formula, space group, system, theory, remark, result
4H-carborundum, -, "interstitial W atom, 4H polytype, charge +1, spin 1/2, about C3v symmetry, nucleus: Si with 4 C at 1.86 to 1.89 Å, 4.93 Å from the atom with the most spin, mean of 3 alike", DD-PBE0 on HSE06 geometries, -, ∫(ρ↑ − ρ↓) dV over the atom's Voronoi cell 0.003 electrons
diamond cubic Si, Fd-3m, "Ga on Si's site next to a vacancy of Si, charge -1, spin 1, about C3v symmetry, nucleus: Si with 3 Si at 2.37 Å, with the most spin, mean of 3 alike", DD-PBE0 on HSE06 geometries, -, ∫(ρ↑ − ρ↓) dV over the atom's Voronoi cell 0.359 electrons
beta-trisilicon tetranitride, -, "substitutional As impurity at the Si site, charge -2, spin 1/2, about C1 symmetry, nucleus: Si with 4 N at 1.64 to 1.78 Å, 3.54 Å from the atom with the most spin", r2SCAN on HSE06 geometries, this charge is never the stable one, ∫(ρ↑ − ρ↓) dV over the atom's Voronoi cell 0.015 electrons
monoclinic HfO2, P21/c, "Ru on Hf's site, charge -1, spin 1/2, about C1 symmetry, nucleus: Ru with 6 O at 1.99 to 2.23 Å, part of the defect and with the most spin", PBEsol on HSE06 geometries, -, ∫(ρ↑ − ρ↓) dV over the atom's Voronoi cell 0.804 electrons
low quartz (silicon(IV) oxide), -, "O–H complex (O(i)–H(i)), charge 0, spin 1/2, about C1 symmetry, nucleus: Si with 4 O at 1.60 to 1.64 Å, 2.68 Å from the atom with the most spin", HSE06 hybrid DFT, -, ∫(ρ↑ − ρ↓) dV over the atom's Voronoi cell -0.004 electrons; spin-up minus spin-down s occupation in the atom's PAW sphere -0.001 electrons; atomic p spin population ρ_p (PAW sphere) -0.002 electrons
hafnium zirconate, Pc, "zirconium–oxygen divacancy (V(Zr)–V(O)), polar orthorhombic phase, Hf and Zr in alternate (001) planes, charge -3, spin 1/2, on the O site with 1 Hf and 2 Zr at a mean 2.11 Å, about C1 symmetry, nucleus: Hf with 7 O at 2.03 to 2.28 Å, 3.5 Å from the atom with the most spin", HSE06 hybrid DFT, -, ∫(ρ↑ − ρ↓) dV over the atom's Voronoi cell 0.009 electrons; spin-up minus spin-down s occupation in the atom's PAW sphere 0.001 electrons; N_d↑ − N_d↓ in the atom's PAW sphere 0.007 electrons
rutile tin(IV) oxide, -, "substitutional Mg impurity at the Sn site, charge -1, spin 1/2, about Cs symmetry, nucleus: Sn with 6 O at 2.02 to 2.09 Å, 4.78 Å from the atom with the most spin, mean of 2 alike", PBEsol on HSE06 geometries, -, ∫(ρ↑ − ρ↓) dV over the atom's Voronoi cell -0.001 electrons
disilicon dinitride oxide, Cmc2_1, "vacancy–C complex (V(O)–C(N)), charge 0, spin 1/2, about C1 symmetry, nucleus: Si with 1 O at 1.63 Å, 2 N at 1.72 Å and 1 C at 1.82 Å, 1.82 Å from the atom with the most spin", HSE06 hybrid DFT, -, ∫(ρ↑ − ρ↓) dV over the atom's Voronoi cell 0.013 electrons; spin-up minus spin-down s occupation in the atom's PAW sphere -0.004 electrons; atomic p spin population ρ_p (PAW sphere) -0.006 electrons; N_d↑ − N_d↓ in the atom's PAW sphere 0.008 electrons